Simulation summary

At the r2SCAN-D4//ωB97X-D3(BJ) level, a reaction intermediate along the gas-phase insertion pathway from Al(CH3)3 and SiHCl to Al(SiHClCH3)(CH3)2 (singlet spin state, has both the bonds the reaction breaks and those it forms, lies off the path) (remark: not checked against measurements) shows an enthalpy at 298 K relative to the separated reactants of -120.1 kJ/mol.

At the ωB97M-V//ωB97X-D3(BJ) level, the reactant complex of the gas-phase protolysis Al(CH3)(NH2)Cl + NH3 → Al(NH2)2Cl + CH4 (singlet) (remark: not checked against measurements) shows an enthalpy at 298 K relative to the separated reactants of -103.2 kJ/mol.

At the ωB97M-V//ωB97X-D3(BJ) level, the reactant complex of the gas-phase ligand exchange TiCpCl3 + AlCl3 → TiCl4 + AlCpCl2 (singlet) (remark: not checked against measurements) shows an enthalpy at 298 K relative to the separated reactants of -75.9 kJ/mol.

At the ωB97M-V//ωB97X-D3(BJ) level, an intermediate of the gas-phase ligand exchange Cu(iPr-amd) + Al(N(CH3)2)3 → Cu(N(CH3)2) + Al(N(CH3)2)2(iPr-amd) (singlet, with both the old and the new bonds; iPr-amd: N,N'-diisopropylacetamidinate) (remark: not checked against measurements) shows an enthalpy at 298 K relative to the separated reactants of -253.5 kJ/mol.

At the r2SCAN-D4//ωB97X-D3(BJ) level, an intermediate species in the vapor-phase ligand exchange of SnCl2 with AlH(CH3)2 producing SnHCl and Al(CH3)2Cl (spin multiplicity 1, containing both the breaking and the forming bonds) (remark: not checked against measurements) shows an enthalpy at 298 K relative to the separated reactants of -145.9 kJ/mol.

At the PBE0-D3(BJ)//ωB97X-D3(BJ) level, an intermediate of the gas-phase ligand exchange Ir(acac)(cod) + AlCl3 → Ir(cod)Cl + Al(acac)Cl2 (singlet, with both the old and the new bonds; acac: acetylacetonate, cod: 1,5-cyclooctadiene) (remark: not checked against measurements) shows an enthalpy at 298 K relative to the separated reactants of -141.9 kJ/mol.

According to PW6B95-D3(BJ)//ωB97X-D3(BJ), the reactant complex of the gas-phase abstraction Ti(N(CH3)2)2Cl2 + CH3 → Ti(CH3NCH2)(N(CH3)2)Cl2 + CH4 (doublet spin state) (remark: not checked against measurements) has an enthalpy at 298 K relative to the separated reactants of -7.8 kJ/mol.

At the ωB97M-V//ωB97X-D3(BJ) level, the product complex of the gas-phase protolysis Sc(Me-amd)Cp2 + HCOOH → Sc(HCOO)Cp2 + HMe-amd (singlet; HMe-amd: N,N'-dimethylacetamidine, Me-amd: N,N'-dimethylacetamidinate) (remark: not checked against measurements) shows an enthalpy at 298 K relative to the separated reactants of -117.2 kJ/mol.

At the PW6B95-D3(BJ)//ωB97X-D3(BJ) level, the product complex of the gas-phase silylation V(N(CH3)2)4 + SiH4 → V(N(CH3)2)3(SiH3) + HN(CH3)2 (doublet spin state) (remark: not checked against measurements) shows an enthalpy at 298 K relative to the separated reactants of 49.3 kJ/mol.

According to PW6B95-D3(BJ)//ωB97X-D3(BJ), the reactant complex of the gas-phase protolysis SiH(N(CH3)2)3 + HCOOH → SiH(N(CH3)2)2(OCHO) + HN(CH3)2 (spin singlet) (remark: not checked against measurements) has an enthalpy at 298 K relative to the separated reactants of -40.7 kJ/mol.

At the ωB97M-V//ωB97X-D3(BJ) level, the entrance-channel complex of the gas-phase AlH(CH3)2 + BBr3 → AlH(CH3)Br + BBr2CH3 exchange reaction (spin singlet) (remark: not checked against measurements) shows an enthalpy at 298 K relative to the separated reactants of -128.1 kJ/mol.

At the PBE0-D3(BJ)//ωB97X-D3(BJ) level, the reactant complex of the gas-phase protolysis RhCl(PF3)2 + (CH3)2NNH2 → Rh(CH3N(CH3)NH)(PF3)2 + HCl (singlet) (remark: not checked against measurements) shows an enthalpy at 298 K relative to the separated reactants of -158.8 kJ/mol.

According to ωB97M-V//ωB97X-D3(BJ), an intermediate of the gas-phase ligand exchange Nb(N(CH3)2)5 + AlH(CH3)2 → NbH(N(CH3)2)4 + Al(N(CH3)2)(CH3)2 (spin multiplicity 1, containing both the breaking and the forming bonds) (remark: not checked against measurements) has an enthalpy at 298 K relative to the separated reactants of -148.4 kJ/mol.

At the ωB97M-V//ωB97X-D3(BJ) level, the product complex of the gas-phase protolysis Ni(CH2CHCH2)Cp + HN(CH3)2 → Ni(N(CH3)2)Cp + CH3CHCH2 (spin singlet) (remark: not checked against measurements) shows an enthalpy at 298 K relative to the separated reactants of 16.9 kJ/mol.

At the PBE0-D3(BJ)//ωB97X-D3(BJ) level, the reactant complex of the gas-phase protolysis Al(CH3CH(CH3)O)(CH3)2 + HBr → Al(CH3)2Br + CH3CH(CH3)OH (singlet) (remark: not checked against measurements) shows an enthalpy at 298 K relative to the separated reactants of -36.4 kJ/mol.

According to r2SCAN-D4//ωB97X-D3(BJ), the reactant complex of the gas-phase protolysis Hf(N(CH3)2)3Cp + CH3OH → Hf(N(CH3)2)3(CH3O) + CpH (spin singlet) (remark: not checked against measurements) has an enthalpy at 298 K relative to the separated reactants of -29.2 kJ/mol.

At the r2SCAN-D4//ωB97X-D3(BJ) level, the reactant complex of the gas-phase ligand exchange Cu(iPr-amd) + SiH2Cl2 → CuH + SiHCl2N(C(CH3)(NCH(CH3)2))(CH(CH3)2) (singlet; iPr-amd: N,N'-diisopropylacetamidinate) (remark: not checked against measurements) shows an enthalpy at 298 K relative to the separated reactants of -96.5 kJ/mol.

According to ωB97M-V//ωB97X-D3(BJ), the reactant complex of the gas-phase silylation Cu(iPr-amd) + SiH2Cl2 → Cu(SiHCl2) + HiPr-amd (singlet; HiPr-amd: N,N'-diisopropylacetamidine, iPr-amd: N,N'-diisopropylacetamidinate) (remark: not checked against measurements) has an enthalpy at 298 K relative to the separated reactants of -85.4 kJ/mol.

According to PBE0-D3(BJ)//ωB97X-D3(BJ), the reactant complex of the gas-phase abstraction Cu(P(CH3)3)Cp + CH3 → Cu(P(CH2)(CH3)2)Cp + CH4 (doublet spin state) (remark: not checked against measurements) has an enthalpy at 298 K relative to the separated reactants of -7.6 kJ/mol.

At the r2SCAN-D4//ωB97X-D3(BJ) level, the pre-reactive complex for the oxidative addition reaction Co(CO)3 + CH4 → CoH(CH3)(CO)3 in the gas phase (doublet spin state) (remark: not checked against measurements) shows an enthalpy at 298 K relative to the separated reactants of -13.7 kJ/mol.